{"formula": "Al₆P₅As", "sg": "P3m1, #156", "xc": "DFT (PBEsol)", "polycrystalline shear wave velocity [km/s]": 4.140, "θ_D from the mean sound velocity [K]": 498.1}
{"formula": "Ga₂HgS₂Se₂", "sg": "C2, #5", "xc": "DFT (PBEsol)", "polycrystalline shear wave velocity [km/s]": 1.962, "θ_D from the mean sound velocity [K]": 226.1}
{"formula": "ordered CuIn₀.₅Ga₀.₅S₂", "sg": "I4̄, #82", "xc": "r2SCAN meta-GGA", "polycrystalline shear wave velocity [km/s]": 2.646, "θ_D from the mean sound velocity [K]": 325.7}
{"formula": "PtNi₃Ba₈", "sg": "R3̄m, #166", "xc": "DFT (PBEsol)", "polycrystalline shear wave velocity [km/s]": 1.169, "θ_D from the mean sound velocity [K]": 113.2}